Formula	Space group	Functional	Formation enthalpy [eV atom⁻¹]
Zn₃AgLa₆	P2₁/m	DFT-r2SCAN	-0.23
AuRu₂La₆	C2/m	DFT-r2SCAN	-0.38
Ag₆MgY	C2/m	DFT-r2SCAN	-0.16
KCmMo₂O₈	I4̄	DFT-r2SCAN	-2.57
Sc₂Ba₂Ge₂O	I4/mmm	r²SCAN+rVV10	-1.58
Ga₂Cu₃Ni₃	Pmmm	DFT-r2SCAN	-0.22
Zn₁₂Ni₅Y₂	R3̄m	DFT-r2SCAN	-0.32
C₁₆H₁₆ClMnN₂O₃	P2₁	r²SCAN+rVV10	-0.28
Zn₂TlCsCl₆	C2/c	r²SCAN+rVV10	-1.57
SnRhRuY	F4̄3m	DFT-r2SCAN	-0.64
MgCoGe	Pnma	DFT-r2SCAN	-0.20
GeV₄Se₄S₄	F4̄3m	DFT-r2SCAN	-0.96